First-principles data

At the r²SCAN level, A15 Mo3Os (Pm-3n) (r2SCAN structure) shows a ρλ at constant λ of 8.15 ×10⁻¹⁶ Ω m².

At the RPBE level, hexagonal WC (remark: not checked against measurements) shows a resistivity–mean free path product for transport along a, constant-λ approximation of 25.9 ×10⁻¹⁶ Ω m², a ρλ along the c axis at constant λ of 30.1 ×10⁻¹⁶ Ω m² and a product of bulk resistivity and electron mean free path, averaged over current directions, with constant mean free path of 27.2 ×10⁻¹⁶ Ω m².

According to r²SCAN+SOC, ordered Mg0.5Zn0.5Ag (Fm-3m) (geometry optimized at the r²SCAN level) has a ρλ at constant λ of 8.84 ×10⁻¹⁶ Ω m².

According to GGA-PBEsol, B2 RhAl (Pm-3m) (remark: not checked against measurements) has a ρλ at constant λ of 16.9 ×10⁻¹⁶ Ω m².